SrCuZnGe2 in P4/nmm | r²SCAN+SOC | ΔH_f -0.37 eV per atom
(11-20)-oriented KICl2 surface in P6_3/mmc, 7.5 Å thick | LDA | surface energy per unit area 0.17 J/m^2
MnFeB8 in P2/m | r²SCAN | net spin moment 0.05 Bohr magnetons per atom
LaAuZnAs2 in P3m1, (11-20) surface, 4.3 Å film | vdW-DF2 | conduction band minimum below the vacuum level 2.99 eV
(100)-oriented AmOCl surface in P4/nmm, 3.9 Å thick | r²SCAN | largest on-site spin moment 6.030 μ_B
ordered Sn1.5Si1.5N4 in C2, neutral tin vacancy (site 2 of 2), 28 atoms/cell | GW (G0W0@r²SCAN) | calculated widest DOS gap near the Fermi level E_F 1.073 eV | calculated HOMO-LUMO gap 1.073 eV
Co2C in Pnnm, bismuth incorporated on the cobalt sublattice, 1 of 16 replaced | r²SCAN | electronic density of states near the Fermi level (within about 0.4 eV) 0.857 states/eV per atom
MoNbAs3 in C2/m, neutral antisite molybdenum on the niobium sublattice, 30 atoms/cell | r²SCAN | electronic density of states near the Fermi level (within about 0.4 eV) 0.455 states/eV per atom